Computed values

Q: What does r2SCAN give for asymmetric coincidence boundary in fcc Cu (Σ27, 35.4°, (1 -4 1)∥(-11 -4 5)) with an C interstitial (site ranked 59 of 65 from the most stable by a learned potential, 1.23 solute atoms per nm²)?
A: The shortest carbon-copper distance is 1.90 Å, the Bader charge of the C solute is -1.01 e and the Voronoi cell volume of the C solute is 7.0 Å^3.

Task: estimate the CCSD(T)//ωB97X-D3(BJ) result for the gas-phase ion-pair formation e⁻ + InMe(OMe)2 → In(OMe)2⁻ + CH3⁺ + e⁻ (remark: not checked against measurements).
Answer: thermochemical onset at 0 K 9.84 eV

Q: What does ωB97X-D3(BJ) give for gaseous TaCl4(O2CH)⁻ (doublet, anion of: tetrachloro(formato)tantalum)?
A: The Ta Hirshfeld charge is 0.45 e, the min. signed Hirshfeld charge on one Cl atom is -0.34 e, the most positive Hirshfeld charge on a single Cl atom is -0.25 e, the Hirshfeld charge on the formato ligand is -0.29 e, the Hirshfeld spin on Ta is 0.77 and the lowest Hirshfeld atomic spin density among the Cl atoms is 0.02.

Q: What does B2GP-PLYP-D3(BJ)//ωB97X-D3(BJ) give for the gas-phase ion-pair formation e⁻ + W(vinyl)Cl5 → W(vinyl)Cl4⁺ + Cl⁻ + e⁻ (remark: not checked against measurements)?
A: The thermochemical onset at 0 K is 6.50 eV.

Q: What does HSE06 on r2SCAN+rVV10 geometries give for antipolar Pbca-Hf0.5Zr0.5O2 with 6.25% of the host cations replaced by indium and 6.25% by tantalum (stress-free, one quasi-random Hf14Zr14In2Ta2O64 cell) (remark: not checked against measurements)?
A: The calculated bandgap energy (counting any defect levels) is 5.3 eV.

Q: What does HSE06 on r2SCAN+rVV10 geometries give for a free-standing (100) film of 6 cation layers cut from polar orthorhombic (Pca21) Hf0.5Zr0.5O2 (polar axis c, Hf and Zr in alternate planes, with 2 × (O replaced by 2 F) on each face per 26 Å² cell) (remark: not checked against measurements)?
A: The surface energy per unit area (mean of both faces, relative to the crystal and free HF and H2O at 0 K) is -1.1 J m⁻², the ΔE vs. bulk m-phase (P21/c) and free HF and H2O at 0 K is -223.3 meV per cation, the E_rel of the parent crystal (reference: bulk monoclinic P21/c) is 66.5 meV per cation, the ΔE_rxn per O exchanged for 2 F (clean-slab reference, HF consumed, H2O formed, negative if favored) is -2.022 eV, the vacuum level difference between the polar faces (positive minus negative) is -0.14 eV and the change in ionization potential relative to the bare film (from the bulk VBM, averaged over both surfaces) is 1.65 eV.

Task: estimate the r2SCAN+rVV10 result for the reaction Si-O + HCl → Si-Cl + H-O of one molecule with one Si-O bond in organosilicate glass (SiCOH) with CH2 as a quarter of its bridges (modelled as Si32C16O48H32) (at one 1.63 Å bond picked as typical, with the attacked Si bonded to 3 O and 1 C, and the leaving O to 2 Si at an angle of 140° to the bond) (remark: the glass is a bond-switching model; the attacked bond doesn't fully break).
Answer: calculated transition-state band gap at Γ 4.97 eV and calculated Γ-point band gap of the product supercell 5.14 eV

Task: estimate the r2SCAN+rVV10 result for cation-codoped polar orthorhombic Hf0.5Zr0.5O2 containing Al (12.5% of cation sites) and Ta (12.5% of cation sites) (stress-free, one quasi-random Hf12Zr12Al4Ta4O64 cell, uniform polarization reversal with oxygen crossing the cation planes, through Pbcm).
Answer: mean displacement of the anion sublattice relative to the cation sublattice 0.848 Å and average dynamical charge per anion along the switching path -2.02 e

Task: estimate the LAK on r2SCAN geometries result for a Ga atom (bonded to 5 O; 3.70 Å from the defect) at an O vacancy (charge 0; the missing O was bonded to 1 In and 3 Zn; nearest metals In at 1.4 Å, Zn at 1.7 Å, Zn at 2.1 Å, Zn at 2.4 Å and Ga at 3.7 Å) in a-InGaZnO4 obtained at a quenching rate of 270 K ps⁻¹ (remark: such values missed their lab check; a learned potential made the glass).
Answer: nuclear quadrupole coupling constant C_Q of ⁷¹Ga -20.7 MHz

Q: What does transition-state theory on r2SCAN+rVV10 with RPBE's prefactor give for a single Mo adatom on fcc Co(100) (remark: this method missed its lab check on barriers; the prefactor is assumed, and may be tenfold off)?
A: The Γex per path for adatom exchange with a surface atom at 25 °C is 1.4e-09 s⁻¹, the Γex per path for adatom exchange with a surface atom at 100 °C is 2.5e-05 s⁻¹, the Γex per path for adatom exchange with a surface atom at 250 °C is 1.8 s⁻¹ and the Γex per path for adatom exchange with a surface atom at 400 °C is 880 s⁻¹.

Task: estimate the r2SCAN+rVV10 result for wurtzite Al0.67Sc0.33N alloyed with Ga at 16.7% of the cation sites ((0001) film at -1% biaxial strain, one quasi-random Al24Sc16Ga8N48 cell).
Answer: density (ρ) 3.876 g/cm3, effective polar phonon frequency for E ⊥ c 603 cm-1 and effective IR-active phonon frequency for E ∥ c 506 cm-1

Q: What does ωB97M-V/SMD//B3LYP-D4 give for the aqueous cleavage of the B-O bond of BF2-OSi(OH)3 (a cluster model of borosilicate glass) by water (3 further explicit waters, in pure water, associative path) (remark: this method missed its lab check; no saddle was found, so a constrained structure stands in for it; in ωB97M-V/SMD it lies below a neighboring minimum, so is no barrier from that side)?
A: The free energy of the B–O bond-forming transition state TS1 relative to the isolated reactants at 25 °C is 7.1 kJ/mol.